Simulation summary

According to RPBE//rev-vdW-DF2, the reaction CH3CH(CH3)OH* → CH3C(CH3)OH* + H* on Ir(111) precovered with 7.8 Cl per nm² (1.03 nm² cell) (remark: the barrier may be too high, as the path starts above the reactants' lowest state; the search may have missed a lower arrangement of the layer; the barrier may be too low, as DFT didn't follow the whole path; any barrier to entering the layer is left out) has a transition-state energy relative to the gas-phase reactant of 1.63 eV.

At the r²SCAN+rVV10//rev-vdW-DF2 level, the reaction Mo((CH3)3CN)2Cl2* → Mo(CH3C(CH2)(CH3)N)((CH3)3CN)Cl2* + H* on Mo(110) precovered with 3.4 C2H5 per nm² (1.75 nm² cell) (remark: the same calculation in rev-vdW-DF2 missed its lab check on clean surfaces' barriers) shows a transition-state energy relative to the gas-phase reactant of -3.98 eV and a change in transition-state energy from the clean surface, with both energies relative to the gas of 1.41 eV.

According to optB88-vdW//rev-vdW-DF2, the reaction HCOOH* → COOH* + H* on Rh(111) precovered with 1.9 acac per nm² (1.57 nm² cell, acac: acetylacetonate) (remark: the same calculation in rev-vdW-DF2 missed its lab check on clean surfaces' barriers; any barrier to entering the layer is left out) has a transition-state energy relative to the gas-phase reactant of -0.40 eV.

According to r²SCAN+rVV10//rev-vdW-DF2, the dissociation of adsorbed HCHO into HCO* and H* on Ru(0001) bearing 1.3 2,4-dimethylpentadienyl per nm² (1.59 nm² cell, dmpd: 2,4-dimethylpentadienyl) (remark: the same calculation in rev-vdW-DF2 missed its lab check on clean surfaces' barriers; any barrier to entering the layer is left out) has a transition-state energy relative to the gas-phase reactant of -1.41 eV.

At the RPBE//rev-vdW-DF2 level, the reaction SiH3Cl* → SiH3* + Cl* on Ni/Si-terminated NiSi(111) precovered with 8.6 CO per nm² (1.16 nm² cell) (remark: the barrier may be too high, as the path starts above the reactants' lowest state; the surface itself rearranges; the layer rearranges into a higher form than its reference, and a lower one may exist) shows a transition-state energy relative to the gas-phase reactant of 2.75 eV.